Formula & Symmetry & System & Method & Remark & Result \\
\hline
zinc-blende ZnSe & F-43m & interstitial Cl, in the growth that favours it most, with chemical potentials relative to the elements of -1.22 eV for Cl & r2SCAN with HSE06 band edges & a lower state may be missing; not checked against measurements & formation energy in the +1 charge state with the Fermi level at the valence band maximum 1.77 eV; formation energy in the -1 charge state with the Fermi level at the valence band maximum 4.39 eV; defect formation energy with E$_{F}$ halfway between the VBM and CBM 2.98 eV \\
diamond-cubic germanium & - & chlorine substitutional, best-case growth conditions for incorporation, μ_Cl = -1.37 eV and μ_Ge = 0 eV with the elemental standard states as zero & r2SCAN with HSE06 band edges & an unsure finite-size correction; not checked against measurements & formation energy in the +1 charge state with the Fermi level at the valence band maximum 3.32 eV; formation energy in the 0 charge state with the Fermi level at the valence band maximum 3.57 eV; defect formation energy with E$_{F}$ halfway between the VBM and CBM 3.57 eV \\
alpha-quartz SiO2 & P3221 & B on Si's site, in the growth that favours it most, with chemical potentials relative to the elements of -4.7 eV for B and -6.86 eV for Si & r2SCAN with HSE06 band edges + a polaron self-interaction correction & not checked against measurements & formation energy in the 0 charge state with the Fermi level at the valence band maximum 1.69 eV \\
alpha-gallium oxide & - & interstitial arsenic atom, best-case growth conditions for incorporation, μ_As = 0 eV with the elemental standard state as zero & r2SCAN with HSE06 band edges & a lower state may be missing; an unsure finite-size correction; not checked against measurements & formation energy in the +4 charge state with the Fermi level at the valence band maximum -5.52 eV; formation energy in the +3 charge state with the Fermi level at the valence band maximum -3.81 eV; defect formation energy with E$_{F}$ halfway between the VBM and CBM 3.15 eV \\
As1 In4 P3 & P$\bar{4}$3m & interstitial ruthenium atom, alloy with ordered site occupancies, growth conditions best suited to forming the defect, μ_Ru − μ_Ru(elemental) = -0.78 eV & r2SCAN+rVV10 with HSE06 band edges & a lower state may be missing; an unsure finite-size correction; not checked against measurements & formation energy in the +4 charge state with the Fermi level at the valence band maximum 3.68 eV; formation energy in the +3 charge state with the Fermi level at the valence band maximum 3.29 eV \\
HfZrO4 & P21 & interstitial As, an ordered alloy, with the pure elements as reservoirs & DFT-HSE06 & a lower state may be missing; the guest may have taken a host atom's site; not checked against measurements & formation energy in the -3 charge state with the Fermi level at the valence band maximum 18.69 eV \\
rhombohedral aluminum fluoride & - & interstitial titanium atom, chemical potentials referenced to the elemental phases & DFT-HSE06 & a lower state may be missing; a hybrid suits this metal reservoir poorly; not checked against measurements & formation energy in the -1 charge state with the Fermi level at the valence band maximum 15.00 eV; formation energy in the -2 charge state with the Fermi level at the valence band maximum 25.00 eV \\
rhombohedral LaAlO3 & R-3c & Si on Al's site, in the growth that favours it most, with chemical potentials relative to the elements of 0 eV for Si and -1.27 eV for Al & r2SCAN with HSE06 band edges + a hydrogenic model with r2SCAN's band mass & not checked against measurements & formation energy in the 0 charge state with the Fermi level at the valence band maximum 2.22 eV \\
β-silicon carbide & - & gallium at the carbon position, best-case growth conditions for incorporation, μ_Ga = 0 eV and μ_C = -0.59 eV with the elemental standard states as zero & r2SCAN with HSE06 band edges & not converged with the cell's size; an unsure finite-size correction; not checked against measurements & formation energy in the +3 charge state with the Fermi level at the valence band maximum 3.68 eV \\
diamond cubic Si & Fd-3m & Fe on Si's site, in the growth that favours it most, with chemical potentials relative to the elements of -0.84 eV for Fe and 0 eV for Si & r2SCAN with HSE06 band edges & not checked against measurements & formation energy in the 0 charge state with the Fermi level at the valence band maximum 3.43 eV; formation energy in the -1 charge state with the Fermi level at the valence band maximum 4.22 eV; formation energy in the -2 charge state with the Fermi level at the valence band maximum 5.55 eV; defect formation energy with E$_{F}$ halfway between the VBM and CBM 3.43 eV \\
w-aluminum nitride & - & interstitial boron atom, best-case growth conditions for incorporation, μ_B = 0 eV with the elemental standard state as zero & r2SCAN with HSE06 band edges & a lower state may be missing; an unsure finite-size correction; not checked against measurements & formation energy in the +3 charge state with the Fermi level at the valence band maximum -2.38 eV; formation energy in the -3 charge state with the Fermi level at the valence band maximum 21.53 eV \\
trigonal tellurium & P3$_{1}$21 & nitrogen substitutional, best-case growth conditions for incorporation, μ_N = -1.03 eV and μ_Te = 0 eV with the elemental standard states as zero & r2SCAN+rVV10 with HSE06 band edges & an unsure finite-size correction; not checked against measurements & formation energy in the +1 charge state with the Fermi level at the valence band maximum 4.15 eV; formation energy in the -1 charge state with the Fermi level at the valence band maximum 4.09 eV; defect formation energy with E$_{F}$ halfway between the VBM and CBM 3.78 eV \\